Computed values

HCOOH* dissociation to COOH* and H* on the Ru(0001) surface at a Cp precoverage of 1.9 nm⁻², supercell area of 1.59 nm² | r²SCAN+rVV10//rev-vdW-DF2 (remark: the same calculation in rev-vdW-DF2 missed its lab check on clean surfaces' barriers; any barrier to entering the layer is left out; the top lies below the separated reactants or products) | energy of the transition state relative to the gas-phase reactant: -0.93 eV